With optB88-vdW, we obtain for Al1 La3 Zn2 (P4/mmm) a density of states within about 0.2 eV of the Fermi level of 1.021 states/eV per atom. Calculations on Cd3 Mg1 Se1 Te3 (R3m) with HSE06 yield a calculated band gap of 1.3 eV. Calculations on Sr2Cr3As2O2 (I-4m2) (at 12 GPa) with HISS yield a net magnetic moment of 0.3 μB/atom. With PBEsol, we obtain for ZrNi2Si2 (I4/mmm) a lowest optical phonon at the zone centre (negative if imaginary) of 171.0 cm⁻¹. Calculations on CaRuPtSi2 (I-4m2) with MS1 yield a volume of 17 Å³/atom. With PBEsol, we obtain for InGa6P7 (R3m) (+2% biaxial strain in the (0001) plane) a lowest optical phonon at the zone centre (negative if imaginary) of 40.29 cm⁻¹. Calculations on Al2 Hf1 Mg1 (P4/mmm) with revTPSS yield a volume of 18 Å³/atom. Calculations on Ba3 O9 Sr1 Ta2 (P-3m1) (biaxial ε∥ = +2%, (0001) plane) with MS2 yield a calculated band gap of 3.4 eV.